Simulation summary

PBEsol predicts that cubic NiRu3Al4 (#229) has a transverse acoustic velocity vT in polycrystalline form of 3.851 km s⁻¹ and a Debye temperature derived from elastic moduli of 544.9 K.

MACE-MPA-0 (machine-learned potential) predicts that tetragonal ordered Ba0.5Sr0.5Au2O4 (#82) has a transverse acoustic velocity vT in polycrystalline form of 2.008 km s⁻¹ and a Debye temperature derived from elastic moduli of 269.0 K.

PET-MAD-S 1.6 (machine-learned potential) predicts that hexagonal Y3Ag3PbSi2 (#174) has a transverse acoustic velocity vT in polycrystalline form of 2.477 km s⁻¹ and a Debye temperature derived from elastic moduli of 295.4 K.

PBEsol gives cubic ordered Mg0.5Zn0.5Al2O4 (#216) a transverse acoustic velocity vT in polycrystalline form of 4.996 km s⁻¹ and a Debye temperature derived from elastic moduli of 782.7 K.